Computed values

HSE12s predicts that CdPb3S2Se2 [No. 160] has a calculated minimum direct band gap of 0.983 eV.